Calculated properties

According to DFT-HSE06, a Si dangling bond (backed by three C) with Sb in place of the Si near the interface of SiO2 on the polar faces of 4H-SiC (0.8 Å into the 4H-SiC from interface 1, the Si face, (0001), of 4H-SiC against SiO2) (remark: one site in one model; this method missed its lab check) has a Fermi contact coupling of 121Sb at the atom carrying the most spin, charge state +1 of 3452.5 MHz. At the DFT-HSE06 level, a Si dangling bond (backed by two Si and one O) with Sb in place of the Si near the interface of HfO2 on Si(001) (0.5 Å into the silicon from its upper (001) interface with HfO2 (interface 1)) (remark: one site in one model; this method missed its lab check) shows a Fermi contact coupling of 121Sb at the atom carrying the most spin, charge state -1 of 73.2 MHz.